With rev-vdW-DF2, we obtain for substitutional Ti on one Si site 0.4 Å below the Si-terminated NbSi₂(101̄2) surface a height h of Ti above the top atoms of the bare surface of -0.16 Å, an off-site displacement of Ti of 0.27 Å, a r(Ti–nearest Si) of 2.62 Å, a r(Ti–nearest Nb) of 2.69 Å, a net Bader charge of Ti of 0.82 e and a maximum displacement of the host atoms of 0.37 Å.